Compound & System & Method & Remark & Result \\
\hline
a-SiOCN containing 11 at.% H (Si$_{40}$O$_{40}$N$_{18}$C$_{10}$H$_{14}$ cell) & reaction Si-N + HF → Si-F + H-N of one molecule with one Si-N bond, minimum from a search over such bonds & r2SCAN on r2SCAN+rVV10 geometries & the same calculation in r2SCAN+rVV10 missed its lab check on reaction energies; the glass is a bond-switching model & energy of the product minus that of the free molecule plus the empty glass -1.61 eV \\
reaction Mo(acac)2* + O* → Mo(acac)* + CH3C(O)2CHC(CH3)O* on Mo(110) & acac: acetylacetonate & optB88-vdW//rev-vdW-DF2 & this method puts whole depositions too far uphill & ΔE of reaction with adsorbates at infinite separation 1.50 eV \\
CHOH(a) → HCO(a) + H(a) on TiN(100)-N/Ti & - & rev-vdW-DF2 & not checked against measurements & ΔE of reaction with adsorbates at infinite separation -0.05 eV \\
a-HfO$_{2}$ slab with 6.7 surface OH per nm² & reaction O-H* + Hf(MeCp)2Me(OMe) → O-Hf(MeCp)2(OMe)* + CH4 (Hf(MeCp)2Me(OMe) = methoxo(methyl)bis(methylcyclopentadienyl)hafnium) at a full inhibitor layer of (dimethylamino)trimethylsilane (bound by SiMe3(NMe2) + H* → SiC3H9* + C2H7N; 2.5 per nm²), cell footprint 1.19 nm² & rev-vdW-DF2//r2SCAN+rVV10 & not checked against measurements; a surface atom is drawn up, over an unknown barrier; one patch of a glass that a learned potential made & energy of the adsorbed products relative to the separated reactants -0.13 eV; ΔE$_{rxn}$ (separated reactants → separated products) -0.41 eV \\
hydrogen abstraction from HCOOH* by hfac* yielding HCOO* and Hhfac* on the (111) face of iridium & Hhfac: hexafluoroacetylacetone (enol), hfac: hexafluoroacetylacetonate & RPBE//rev-vdW-DF2 & not checked against measurements & ΔE of reaction with adsorbates at infinite separation -0.51 eV \\
Si(111) with one Cl on each top Si atom & etch step (*Si)3SiCl + Cl2(g) → (*Si)2SiCl2 + *SiCl (Cl2 breaking the Si-Si back bond), simulation cell with a 1.15 nm² cross-section parallel to the surface & RPBE//r2SCAN+rVV10 & not checked against measurements; an adsorbed atom ends beneath the surface & reaction energy relative to the separated reactants, at the most favorable site found 1.93 eV \\
non-crystalline Si$_{3}$N$_{4}$ with surface concentrations [NH$_{2}$] = 4.3 nm⁻² and [NH] = 4.3 nm⁻² & etch step (*N)SiF3 + HF(g) + H2O(g) → *NH + H2O(g) + SiF4(g) (HF breaking the last Si-N back bond, with H2O as the proton's relay; once the site has reacted with 2 HF; the site also has a dative bond to *NH2), Si site with initial bond lengths Si–F 1.61, 1.61 and 1.63 Å, Si–N 1.72 and 2.15 Å, cleavage of the 1.72 Å bond, 1.16 nm² surface cell & rev-vdW-DF2//r2SCAN+rVV10 & not checked against measurements; its edge-sharing tetrahedra may be unusually reactive; one patch of a glass that a learned potential made; one site of one small amorphous model; the surface is metastable, as it has a lower form & ΔE (separated reactants → separated products) -0.45 eV; reaction energy from separated reactants to adsorbed products -1.75 eV; energy to remove the two co-adsorbed product molecules to the gas phase 1.30 eV \\
Rh(CH$_{2}$CHCHCH$_{2}$)(a) → Rh(a) + CH$_{2}$CHCHCH$_{2}$(a) on the (111) face of rhodium & - & optB88-vdW//rev-vdW-DF2 & this method puts whole depositions too far uphill & ΔE of reaction with adsorbates at infinite separation 0.14 eV \\
2×1 reconstruction of the clean Si(001) surface & reaction NH3(g) → NH2* + H* (dissociative adsorption) at neighbouring atoms of two dimers in one row (bare Ge and bare Ge), cell cross-section 2.36 nm² parallel to the surface & HSE06-D3(BJ)//r2SCAN+rVV10 & not checked against measurements; a state with two lone dangling bonds may have a lower, spin-polarized form & ΔE$_{rxn}$ from the separated reactants to the product -0.85 eV \\
NH$_{3}$* + O* → NH$_{2}$* + OH* step on the (111) surface of Cu & - & r2SCAN+rVV10//rev-vdW-DF2 & not checked against measurements & ΔE of reaction with adsorbates at infinite separation -0.14 eV \\
the reaction Pt(acac)2* + H* → Pt(acac)* + Hacac* on Si-terminated PtSi(011) (axes b < a < c) & Hacac: acetylacetone (enol), acac: acetylacetonate & RPBE//rev-vdW-DF2 & this method puts whole depositions too far uphill & ΔE of reaction with adsorbates at infinite separation -2.01 eV \\
native oxide of tungsten, modeled as amorphous WO$_{3}$ with 4.1 OH per nm² & reaction Si(nPr)(OMe)3 → Si(nPr)(OMe)2* + OMe* (Si(nPr)(OMe)3 = trimethoxy(propyl)silane), cell footprint 1.46 nm² & rev-vdW-DF2//r2SCAN+rVV10 & not checked against measurements; one patch of a glass that a learned potential made & energy of the adsorbed products relative to the separated reactants -1.18 eV \\
the reaction AlBrI2* → AlBrI* + I* on Al-terminated Al3Ta(110) & - & optB88-vdW//rev-vdW-DF2 & this method puts whole depositions too far uphill & ΔE of reaction with adsorbates at infinite separation 0.27 eV \\
Cu$_{2}$O(100) slab with 5.6 bridge-bonded OH per nm² (native Cu oxide model) & reaction [C2H5O]* + HfCl4 → Cl* + [C2H5O]HfCl3 at a full inhibitor layer of ethanol (bound by EtOH + OH* → C2H5O* + H2O; 5.6 per nm²), cell footprint 1.43 nm² & rev-vdW-DF2//r2SCAN+rVV10 & not checked against measurements; other bonds change too; the separated products may be too high & ΔE$_{rxn}$ (separated reactants → separated products) -0.54 eV \\
CH$_{3}$CCHC* → CH$_{2}$CCHC* + H* on Ru(10$\bar{1}$5) & - & rev-vdW-DF2 & not checked against measurements & ΔE of reaction with adsorbates at infinite separation -0.13 eV \\
formation of Al(CH$_{3}$CH(CH$_{2}$)CH$_{3}$)3Br* and ScBr$_{2}$* from Al(CH$_{3}$CH(CH$_{2}$)CH$_{3}$)3* and ScBr$_{3}$* on the Al/Sc termination of Al$_{3}$Sc(111) & - & rev-vdW-DF2 & this method puts whole depositions too far uphill & ΔE of reaction with adsorbates at infinite separation 1.01 eV \\
ALD surface step NH$_{3}$* + Cl* → NH$_{2}$* + HCl* on the Al-terminated γ-TiAl(110) slab & - & rev-vdW-DF2 & not checked against measurements & ΔE of reaction with adsorbates at infinite separation 0.95 eV \\
clean SrO-terminated (001) surface of tetragonal SrTiO$_{3}$ & etch step *OH + *OH → *O + H2O(g) (H2O forming from OH and a neighbouring OH; once the site has reacted with 2 HBr), simulation cell with a 1.21 nm² cross-section parallel to the surface & HSE06-D3(BJ)//r2SCAN+rVV10 & not checked against measurements; the initial surface may have a lower form & E$_{rxn}$ to the isolated products 1.50 eV \\
bare W(110) & reaction MoOCl4 → MoOCl3* + Cl* at a full inhibitor layer of 3-hexyne (bound by hexyne → C6H9* + ½ H2; 3.4 per nm²), less one molecule per cell,, 1.48 nm² cell & r2SCAN+rVV10 & not checked against measurements & energy of the adsorbed products relative to the separated reactants -5.68 eV \\
Ta(110) with 3.3 Cl per nm² on its terrace & etch step *TaO + *Cl → TaOCl(g) (the Ta is an adatom, and takes Cl from the terrace), 1.23 nm² cell & rev-vdW-DF2//r2SCAN+rVV10 & not checked against measurements; its electronic state is in doubt; the open-shell product is less sure & E$_{rxn}$ to the isolated products 5.63 eV; product desorption energy 5.37 eV; desorption energy of the gaseous product from its lowest adsorbed form found 5.80 eV \\
dissociation of adsorbed CH$_{2}$NC(CH$_{3}$)NCH$_{2}$ into adsorbed CH$_{2}$NC(CH$_{3}$)NCH and an adsorbed H atom on Ni-terminated δ-Ni$_{2}$Si(100) (axes b < a < c) & - & RPBE//rev-vdW-DF2 & not checked against measurements & ΔE of reaction with adsorbates at infinite separation 0.42 eV \\
reaction Al(CH3CH(CH2)CH3)(Cp)* → Al(CH3CH(CH2)CH3)* + (Cp)* on Al-terminated RuAl(100) & - & r2SCAN+rVV10//rev-vdW-DF2 & this method puts whole depositions too far uphill & ΔE of reaction with adsorbates at infinite separation 0.61 eV \\
amorphous Si$_{2}$N$_{2}$O surface model with NH$_{2}$, OH and NH groups at respective areal densities of 1.7, 3.4 and 3.4 nm⁻² & reaction N-H* + HfCp(NMe2)3 → N-Hf(C5H5)(NMe2)2* + HNMe2 (HfCp(NMe2)3 = (cyclopentadienyl)tris(dimethylamido)hafnium), cell footprint 1.18 nm² & rev-vdW-DF2//r2SCAN+rVV10 & not checked against measurements; its edge-sharing tetrahedra may be unusually reactive; one patch of a glass that a learned potential made; the slab has a lower form & energy of the adsorbed products relative to the separated reactants -0.84 eV; ΔE$_{rxn}$ (separated reactants → separated products) -0.74 eV; desorption energy of the gaseous by-product 0.10 eV \\
(2×1)-reconstructed Si(001) with one substitutional C opposite the first atom in the same dimer and H coverage outside the active site & reaction Cl* + H* → HCl(g) (recombinative desorption) at neighbouring atoms of two dimers in one row (Si-Cl and Si-H), cell cross-section 2.36 nm² parallel to the surface & rev-vdW-DF2//r2SCAN+rVV10 & not checked against measurements; a state with two lone dangling bonds may have a lower, spin-polarized form & energy of reaction to the separated products 3.23 eV; E$_{rxn}$, adsorbed final state, no desorption 2.87 eV; desorption energy of the gaseous product 0.36 eV \\